DFT results

| crystal | case | functional | remark | lg of the substrate-to-substrate uptake rate ratio, Mo(110) divided by SiO$_2$, T = 150 °C | lg of the substrate-to-substrate uptake rate ratio, Mo(110) divided by SiO$_2$, T = 250 °C | lg of the substrate-to-substrate uptake rate ratio, Mo(110) divided by SiO$_2$, T = 350 °C |
|---|---|---|---|---|---|---|
| clean molybdenum (110) versus OH-terminated amorphous SiO$_2$ (4.1 OH/nm²) | initial uptake of tetrakis(dimethylamido)molybdenum after the inhibitor acetylacetone (enol) (100 Pa; a full layer wherever it stays), gas-phase precursor at a pressure of 10 Pa | transition-state theory on rev-vdW-DF2//r2SCAN+rVV10 (no better than guessing on published processes) | this method missed its lab check on sticking probabilities; first steps on ideal surfaces, not a film's selectivity; one patch of a glass that a learned potential made; the slab has a lower form; this approach missed its lab check on selectivity; uptake on Mo(110) may be too high; uptake on SiO2 may be too high | -28.5 | -24.8 | -22.3 |